DFT results

DFT-HSE06 predicts that V_O defect in the interface region of a-Al<sub>2</sub>O<sub>3</sub> on a-InGaZn<sub>4</sub>O<sub>7</sub> (5.1 Å into the amorphous Al2O3 from interface 2, total charge +1, reaction: H in the O vacancy → the vacancy + H on a nearby anion) (remark: one path at one site in one model; may include a change elsewhere in the stack; not checked against measurements) has a forward barrier of 2.48 eV, a reverse barrier of 1.07 eV and a reaction energy (final less initial state) of 1.41 eV.
r²SCAN-D4/SMD//B3LYP-D4 gives Si-N bond scission by aqueous HF in Si(OH)<sub>3</sub>-NHSiF<sub>3</sub> (a model cluster for Si3N4) (3 further explicit waters, etchant at 1 mol/L, associative path) (remark: this method missed its lab check; the change with temperature is unreliable; ωB97M-V's Si-N barriers are far below those from measured etch rates) a log10 of the Eyring rate per bond in s⁻¹ (80 °C, 1 mol/L of etchant) of 3.9.
r²SCAN+rVV10 predicts that indium and niobium co-doped tetragonal-phase HfO<sub>2</sub> (P42/nmc), at 3.12% and 3.12% of cation sites, respectively (stress-free, one quasi-random Hf30InNbO64 cell) (remark: this method missed its lab check) has an energy relative to the polar Pca21 phase of 74.4 meV per formula unit.
PBEsol ΔSCF on r²SCAN geometries gives hafnium-site germanium in hafnium silicate (I4<sub>1</sub>/amd, No. 141) (charge 0, atom: Si with 4 O at 1.60 to 1.64 Å, 3.3 Å from the defect) (remark: such values missed their lab check; the frozen core may make Si's shifts 10 to 20% too large) a core-level Si 2p binding-energy shift (relative to the perfect crystal) of -0.48 eV.
r²SCAN+rVV10 gives a polar o-phase (Pca21) ZrO<sub>2</sub> (101) film with 8 layers of metal ions and vacuum on both sides (polar axis c, with 3 × (O replaced by NH) on each face per 37 Å² cell, faces named by its polarization as cut) (remark: not checked against measurements; the film left that phase as it relaxed, and what it became depends on the search; sensitive to the arrangement of H; the k-mesh can miss a band edge) an ionisation energy (polarization's positive face) of 4.65 eV, an ionisation energy (polarization's negative face) of 4.65 eV, an electron affinity (polarization's positive face) of 1.08 eV, an electron affinity (polarization's negative face) of 1.08 eV and a calculated band gap (counting any surface states) of 3.57 eV.
transition-state theory on HSE06-D3(BJ)//r²SCAN+rVV10 gives the reaction [C5HF6O2]* + HfCp(NMe2)3 → NMe2* + [C5HF6O2]Hf(C5H5)(NMe2)2 (HfCp(NMe2)3 = (cyclopentadienyl)tris(dimethylamido)hafnium) at a full inhibitor layer of hexafluoroacetylacetone (enol) (bound by Hhfac + NH2* → C5HO2F6* + NH3; 1.7 per nm²), less one molecule per cell, on NH<sub>2</sub>/NH-terminated amorphous Si<sub>3</sub>N<sub>4</sub> (4.3 NH<sub>2</sub>/nm², 4.3 NH/nm²) (1.16 nm² cell, gas at 10 Pa) (remark: not checked against measurements; a higher saddle may lie on the way; from a constrained structure, not a true saddle; its edge-sharing tetrahedra may be unusually reactive; one patch of a glass that a learned potential made; other bonds change too; the slab has a lower form; with estimated vibrations) a log10 of the net rate per site in s⁻¹, ignoring competing reactions (150 °C) of -19.6, a log10 of the net rate per site in s⁻¹, ignoring competing reactions (250 °C) of -16.7 and a log10 of the net rate per site in s⁻¹, ignoring competing reactions (350 °C) of -14.7.
ωB97X-D3(BJ) predicts that gaseous Ni(dmap) (name: (1-dimethylamino-2-propoxo)nickel) has a zero-point energy of 4.717 eV.
RPBE//rev-vdW-DF2 predicts that the reaction Al(N(CH3)2)Cl2* → Al(N(CH3)2)Cl* + Cl* on Al-terminated θ-CuAl2(001) (remark: this method puts whole depositions too far uphill) has a reaction energy (each species adsorbed separately) of -0.12 eV.
r²SCAN+rVV10 gives the etch step F(g) → F (on its neighbour Si), with none of the surface's bonds parted (the first reaction of F• near the Ge-Si back bond of (*Si)2(*SiF)GeF) on Si0.5Ge0.5(100)-(2×1), with one F on each dimer atom (at a site where one Si atom starts bonded to Si at 2.35, Ge at 2.39, Ge at 2.40, Ge at 2.40 Å, 1.22 nm² cell) (remark: its electronic state is in doubt; one random arrangement of the alloy) a zero-point correction to the reaction energy (from the separated reactants to the product) of 0.05 eV.
HSE06 on r²SCAN geometries gives an O atom (neighbours Ga at 1.89 Å (which has 5 O), Zn at 2.04 Å (4 O), Ga at 2.08 Å (5 O), In at 2.25 Å (5 O); H at 2.21 Å; 2.21 Å from the defect) at interstitial H (charge 0; as H on metal; nearest metals Zn at 1.8 Å, Zn at 2.1 Å, Ga at 2.4 Å, Zn at 2.4 Å and Zn at 2.9 Å) in amorphous In-Ga-Zn-O (In:Ga:Zn = 1:1:4) (remark: a learned potential made the glass; this form is never the stable one in HSE06) an isotropic ¹⁷O hyperfine coupling of -28.8 MHz, a principal ¹⁷O hyperfine value (smallest in size) of -10.0 MHz, a principal ¹⁷O hyperfine value (middle in size) of -10.1 MHz and a principal ¹⁷O hyperfine value (largest in size) of -66.2 MHz.
DFT-r2SCAN predicts that an In atom (bonded to 5 O; to 6 O without the defect; 2.64 Å from the defect) at an O vacancy (charge +2; the missing O was bonded to 3 In; nearest metals In at 2.6 Å, In at 2.6 Å, In at 2.7 Å, In at 3.1 Å and In at 3.5 Å) in amorphous In-Ga-Zn-O (In:Ga:Zn = 3:1:1) (remark: such values missed their lab check, which had only other elements; a learned potential made the glass) has a quadrupole coupling C_Q of ¹¹⁵In of -239 MHz and a field-gradient asymmetry η of 0.86.
rev-vdW-DF2 gives BBB* on Si-terminated NbSi<sub>2</sub>(10-12) (remark: this method missed its lab check; the surface itself rearranges) a formation energy (against BH3(g) and H2(g)) of -2.68 eV.
DFT-HSE06 predicts that an interstitial silicon atom in boron carbide (Cm, No. 8) (remark: the guest may have taken a host atom's site) has a distance from the Si atom to its nearest neighbour, B (charge 0) of 1.86 Å and a distance from the Si atom to its nearest neighbour, B (charge -2) of 1.84 Å.
DFT-r2SCAN gives an In atom (neighbours O at 2.06, 2.11, 2.12, 2.13, 2.40 and 2.47 Å; nearest metal In at 3.11 Å; 4.9 Å from the defect) at an O vacancy (charge +1; the missing O was bonded to 2 In and 2 Ga; nearest metals Ga at 1.8 Å, Ga at 1.9 Å, In at 2.2 Å, In at 2.4 Å and Ga at 3.5 Å) in amorphous In-Ga-Zn-O (In:Ga:Zn = 3:2:1) (remark: a learned potential made the glass; this form is never the stable one in HSE06) a net s spin on the atom (in its PAW sphere) of 0.004 electrons, a net p spin on the atom (in its PAW sphere) of 0.005 electrons and a net d spin on the atom (in its PAW sphere) of 0.002 electrons.
HSE06 on r²SCAN geometries gives an O atom (bonded to 2 In and 1 Ga; 3.55 Å from the defect) at an O vacancy (charge +2; the missing O was bonded to 1 In and 2 Ga; nearest metals Ga at 1.9 Å, In at 2.5 Å, Ga at 2.7 Å, In at 3.4 Å and Ga at 3.5 Å) in amorphous InGaO_x (In/Ga = 1/1) (remark: such values missed their lab check; a learned potential made the glass; includes a lasting rearrangement of the glass) a quadrupole coupling C_Q of ¹⁷O of 5.55 MHz.
r²SCAN-D4//PBE0-D3(BJ) gives the gas-phase reaction SnMe3(NEtMe) → SnHMe3 + MeN=CHMe (remark: not checked against measurements) an activation enthalpy at 298 K (one step) of 220.1 kJ/mol.